First-principles data

- fluorinated m-ZrO2(-111), F areal density 18.0 × 10¹⁴ cm⁻², reaction Zr(OCH3)2* + F* + CH3OH(g) → Zr(OCH3)3* + HF(g) at a top Zr atom (originally bonded to 6 F; already out on the surface, 6.4 Å from its lattice site), 1.33 nm² supercell with the surface rebuilt: ωB97M-V//r2SCAN+rVV10 (remark: not checked against measurements; includes a rearrangement of the surface; the surface has many rebuilt forms, and lower ones may exist; the surface is metastable, as it has a lower form) reaction energy of ligand uptake 0.22 eV
- five-coordinate site of α-AlF3(01-12), reaction Al(dmae)2* + F* + Hdmae(g) → Al(dmae)3* + HF(g) (dmae = 2-dimethylaminoethoxide) at a top Al atom (originally bonded to 5 F), 1.92 nm² slab cell: HSE06-D3(BJ)//r2SCAN+rVV10 (remark: not checked against measurements; a state may be metastable; crowded by its periodic images) reaction energy of ligand uptake 0.27 eV
- (01-12) GaF3 at the fivefold site, reaction Ga(N2H4)* + N2H4(g) → Ga(N2H4)2* at a top Ga atom (originally bonded to 5 F), 2.01 nm² slab cell: rev-vdW-DF2//r2SCAN+rVV10 (remark: not checked against measurements; a state may be metastable) reaction energy of ligand uptake -1.41 eV
- HfF4(-111), reaction Hf(OCH3)* + F* + CH3OH(g) → Hf(OCH3)2* + HF(g) at a top Hf atom (originally bonded to 6 F), 1.78 nm² cell: ωB97M-V//r2SCAN+rVV10 (remark: not checked against measurements; a state may be metastable) reaction energy of ligand uptake 0.22 eV